Calculated properties

* Ba4SrCaO6 (C2/m, monoclinic): DFT (r2SCAN) electron effective mass m* 0.52 mₑ
* Hf3S3Se2Te (R3): DFT-LDA electron effective mass m* 0.51 mₑ
* HgP2 (Cm): HISS+SOC (remark: doubtful) electron effective mass m* 0.11 mₑ
* BiSbSeTe2 (Cm, monoclinic), sheet, N = 2 layers: HSE06+D3(BJ) electron effective mass m* 0.10 mₑ
* WSSe (Pm, monoclinic), sheet, N = 4 layers: HSE06+D3(BJ) electron effective mass m* 0.43 mₑ
* Zn2SeTe (Cm, monoclinic): SG4 electron effective mass m* 0.08 mₑ
* Na2Ta2SeS3 (P3m1, trigonal): DFT (r2SCAN) electron effective mass m* 0.50 mₑ
* Rb2Pt4SeS5 (Cm, monoclinic): DFT (PBEsol) electron effective mass m* 0.45 mₑ
* Zr4Rh4SbAs3 (P-43m, cubic): GAM electron effective mass m* 0.39 mₑ
* SrCaY4O8 (F-43m, cubic): OFR2 electron effective mass m* 0.45 mₑ
* In2TeS5 (P1, triclinic): DFT (r2SCAN) electron effective mass m* 1.00 mₑ
* barium iron niobate (Fm-3m, cubic): DFT (r2SCAN) (remark: not the ground state; doubtful) electron effective mass m* 0.72 mₑ
* Ag2TaPO6 (C2/m): DFT (PBEsol) electron effective mass m* 0.56 mₑ
* CsRbBi2S4 (C2, monoclinic): DFT (r2SCAN) electron effective mass m* 0.59 mₑ
* NaLiTeF6 (P312, trigonal): DFT (PBEsol) electron effective mass m* 1.69 mₑ
* MgAg2SiS4 (Fmm2, orthorhombic): DFT (PBEsol) electron effective mass m* 0.22 mₑ